Calculated properties

At the PET-OMat-S (machine-learned potential) level, YHfFe4 (space group F-43m) shows a frequency of the lowest Γ-point optical mode (negative values denote imaginary frequencies) of 126.7 cm^-1.

According to SevenNet-l3i5 (machine-learned potential), TiWO4 (space group Pc) has a frequency of the lowest Γ-point optical mode (negative values denote imaginary frequencies) of 104.7 cm^-1.

According to AM05, tetragonal KMgScN₂ (space group P4̄m2) (+2.4% strain along the [001] axis, no transverse cell relaxation) has a frequency of the lowest Γ-point optical mode (negative values denote imaginary frequencies) of 51.45 cm^-1.

At the GGA-PBEsol level, gamma-TiAl (space group P4/mmm) (+1.2% biaxial strain in the (100) plane) shows a frequency of the lowest Γ-point optical mode (negative values denote imaginary frequencies) of 260.9 cm^-1.

According to MACE-MPA-0 (machine-learned potential), trigonal Ge₃Sn (space group P3m1) has a frequency of the lowest Γ-point optical mode (negative values denote imaginary frequencies) of 61.08 cm^-1.

According to PET-MAD-S 1.6 (machine-learned potential), CuNbP2 (space group R-3m) (remark: doubtful: it relaxed to a cell whose proportions differ from the given one's by over 8%) has a frequency of the lowest Γ-point optical mode (negative values denote imaginary frequencies) of 78.62 cm^-1.

According to MACE-MPA-0 (machine-learned potential), GaAlSb2 (space group Cm) has a frequency of the lowest Γ-point optical mode (negative values denote imaginary frequencies) of 42.65 cm^-1.

According to GGA-PBE, orthorhombic K₂GeAs₂ (space group Ibam) has a frequency of the lowest Γ-point optical mode (negative values denote imaginary frequencies) of 60.74 cm^-1.

At the PET-OMAD-S (machine-learned potential) level, WZ InP shows a frequency of the lowest Γ-point optical mode (negative values denote imaginary frequencies) of 52.05 cm^-1.

At the GGA-PBEsol level, K2ZnC2O6 (space group R-3m) shows a frequency of the lowest Γ-point optical mode (negative values denote imaginary frequencies) of 63.36 cm^-1, an orientationally averaged electronic relative permittivity ε_r,∞ of 2.858, a static refractive index n(0) averaged over directions of 1.690 and a birefringence (n_e − n_o) of -0.217.

At the GGA-PBE level, C15 CaPd2 (space group Fd-3m) (at 3 GPa) shows a frequency of the lowest Γ-point optical mode (negative values denote imaginary frequencies) of 65.17 cm^-1.

At the PET-OMAD-S (machine-learned potential) level, rhombohedral Ga₆PAs₄Sb (space group R3) shows a frequency of the lowest Γ-point optical mode (negative values denote imaginary frequencies) of 51.02 cm^-1.